Simulation summary

Zn2SiGeN4 (Pc); hybrid DFT (HSE06) (remark: doubtful: it includes the strain energy of another functional's geometry); alloy formation enthalpy from the Pna21 parent compounds ZnSiN2 and ZnGeN2 2.159 meV atom⁻¹